First-principles data

| compound | space group | theory | volume [Å³/atom] |
|---|---|---|---|
| Ir₄CuAl₅ | P4/mmm | PET-MAD-S 1.6 (machine-learned potential) | 13.4 |